DFT results

PET-OMat-S (machine-learned potential) predicts that NaCrF₆ (Fm-3m, cubic) has a GH of 9.77 GPa, an aggregate Young's modulus Y (VRH) of 25.58 GPa, an elastic modulus C11 of 52.65 GPa, an elastic modulus C12 of 7.26 GPa, an elastic modulus C44 of 5.10 GPa and a νH of 0.310.